The ligand transfer O* + GeF4 → O-GeF3* + F*, which hands F to a top Hf atom (originally bonded to 6 O) on bare monoclinic HfO2(-111) (1.31 nm² cell) was studied in HSE06-D3(BJ)//r2SCAN+rVV10 (remark: not checked against measurements; a higher saddle may lie on the way; the saddle covers only a later part of the step), where its E(TS) − E(adsorbed state) equals 0.05 eV, its ΔETS (relative to the separated reactants) equals -2.62 eV and its highest overall barrier between any state and a later state on the energy profile equals 0.05 eV.